r2SCAN gives orthorhombic VCo6Al5 in #65 a formation energy per atom of -0.5 eV per atom.

r²SCAN+U gives rhombohedral CaMn(SeO4)2 in #148 an atomic volume of 13 Å³/atom.

r2SCAN gives monoclinic Sr2AlSi2 in #12 an ε″ (interband, 3 eV) of 12 and an ε″ (interband, 5 eV) of 6.8.

r²SCAN+rVV10 shifted to the HSE06 gap predicts that trigonal ordered W0.75Mo0.25TeSe in #156 has a long-wavelength limit of the optical refractive index n∞ of 3.75, an electronic dielectric constant of 14.1, a refractive index at a wavelength of 589 nm of 4.35, a long-wavelength birefringence of 0.769, a birefringence Δn at 589 nm of 0.957 and a direct absorption onset at α = 1 μm⁻¹ of 1.49 eV.